First-principles data

According to r²SCAN+rVV10, MeCHO adsorbed on amorphous SiO2 with 4.1 F per nm² (molecularly adsorbed at 0.69 per nm²) (remark: one small patch, and a learned potential made the glass; the surface is metastable, as it has a lower form; at best metastable, as a reacted form is lower in r2SCAN+rVV10) has a net Bader charge on the adsorbate of 0.01 e and a vacuum level shift on adsorption of -0.29 eV.